r2SCAN on HSE06 geometries predicts that the complex formed by a gallium monovacancy and gallium-site tin in wurtzite GaN (P6_3mc) (charge +1, spin 3/2, about Cs symmetry, nucleus: Ga with 4 N at 1.93 to 1.94 Å, 1.94 Å from the atom with the most spin, mean of 2 alike) (remark: the ground state is unsure) has a quadrupole coupling eQVzz/h of ⁶⁹Ga of 8.92 MHz and a net spin on the atom (in its Voronoi cell) of -0.003 electrons.